Calculated properties

tetragonal Al₂BRu₂Sr [P4/mmm] | r²SCAN | density of electronic states at ε_F 0.37 per eV per atom
tetragonal Au₄Cu₂Sr [I4/mmm] | r²SCAN | density of electronic states at ε_F 0.36 per eV per atom
monoclinic La₅Te₆Y [C2/m] | r2SCAN+rVV10 | density of electronic states at ε_F 0.66 per eV per atom
TiTa2Rh9 [P4/mmm] | r²SCAN | density of electronic states at ε_F 0.52 per eV per atom
monoclinic Au₃Zn₆Zr [P2₁/m] | r²SCAN | density of electronic states at ε_F 0.33 per eV per atom
monoclinic CuLa₂Sn [P2₁/m] | r²SCAN | density of electronic states at ε_F 0.58 per eV per atom
monoclinic S₂Se₂V₅ [C2/m] | r²SCAN | density of electronic states at ε_F 0.062 per eV per atom
orthorhombic GeHf₃N [Cmcm] | r²SCAN | density of electronic states at ε_F 0.40 per eV per atom
monoclinic Ce₄Cs₂Cu₄S₉ [C2/m] | r²SCAN | density of electronic states at ε_F 0.20 per eV per atom
monoclinic Mn₃NaO₁₂V₄ [C2/m] | r2SCAN+U | density of electronic states at ε_F 0.10 per eV per atom
Fe3RhPt12 [P4/mmm] | r²SCAN | density of electronic states at ε_F 0.92 per eV per atom
tetragonal Ga₄Ir₃RhY₂ [P-4m2] | r²SCAN | density of electronic states at ε_F 0.43 per eV per atom
orthorhombic IrSiTi [Pnma] | r²SCAN | density of electronic states at ε_F 0.75 per eV per atom
trigonal Ca₂Cs₃F₉Rb [P-3m1] | r²SCAN | density of electronic states at ε_F 0.93 per eV per atom
NpSn3 [Pm-3m] | r²SCAN | density of electronic states at ε_F 0.60 per eV per atom
RhPtP [F-43m] | r²SCAN | density of electronic states at ε_F 0.70 per eV per atom